crystal	symmetry	functional	width of the photon-energy range with hyperbolic dispersion [eV]	mean interband ε″ (800–2500 nm)
CaTiPt2	P4/mmm, tetragonal	r²SCAN	0.16	33